Calculated properties

Cu substituting for Al at the Σ5 (310)[001] symmetric tilt grain boundary in CsCl-type RhAl (substituting on the most compressed Al site, one solute atom per 0.84 nm²) was studied in r2SCAN (remark: not checked against measurements), where its energy change on moving the solute from a substitutional site in bulk RhAl to the segregation site equals 0.65 eV.